DFT results

| Formula | Symmetry | Case | Functional | Remark | Result |
|---|---|---|---|---|---|
| BiInS2 | P21/m | - | r2SCAN meta-GGA | - | ρ_calc 5.97 g/cm³; energy relative to competing phases 19 meV per atom; cohesive energy 3.20 eV per atom |
| tetragonal Ta5Se2 | I4/mmm | - | vdW-DF-cx | - | cell volume per atom 18 Å^3/atom |
| ilmenite-type MgSnO3 | R-3 | wavelength: 213, thickness: 1200, diameter: 40, bias: 3, gap: HSE06, bands: semilocal, electron mobility: 85 | a device simulation on DFT inputs | with an input set by hand | electron mobility in the photodiode 85.0 cm²/Vs |
| rhombohedral Li2Sn2Se3 | R-3m | - | r2SCAN+rVV10 | - | bulk modulus B0 47 GPa |
| tetragonal Tl2SnTeSe4 | I4/mcm | - | r2SCAN+rVV10 | - | ρ_calc 7.04 g/cm³; energy relative to competing phases -3 meV per atom; cohesive energy 3.05 eV per atom |
| Mg2ZnAs2 | P3m1 | - | r2SCAN with the gap of HSE06, with independent particles | - | largest principal static electronic refractive index n(0) 3.32; Wemple–DiDomenico oscillator energy 3.8 eV |
| orthorhombic Cu2HgSiTe2Se2 | Fmm2 | - | HSE06 hybrid DFT | - | calculated minimum direct band gap 0.83 eV; calculated fundamental gap including spin–orbit effects 0.58 eV |
| D011 nickel trialuminide | - | - | r2SCAN meta-GGA | - | bulk modulus B0 126 GPa |
| orthorhombic bismuth metasilicate (Bi2SiO5) | Cmc2_1 | - | PBE0 | without LO-TO splitting | highest phonon wavenumber at q = 0 (without LO–TO splitting) 1036 cm-1 |
| zinc-blende GeSi | F-43m | - | r2SCAN, quasi-harmonic to first order | - | average linear CTE at room temperature (r2SCAN) 4.5 ppm/K; mean linear CTE (300–1000 K, r2SCAN) 5.4 ppm/K; mode-averaged Grüneisen parameter at room temperature calculated with the r²SCAN functional 0.682; r2SCAN thermal pressure coefficient at room temperature 1.13 MPa/K |
| rhombohedral Sb2TeSe2 | R3m | temperature: 600, bands: hse06, doping: 19 | Boltzmann transport in two models of scattering (r2SCAN's bands fitted to HSE06's, with spin-orbit coupling) | - | two-signed Seebeck coefficient at 600 K 0.0 uV/K |
| triclinic Li4Mn3Fe(BO3)4 | P1 | - | r2SCAN+U | - | magnetization M 0.0 μ_B/atom |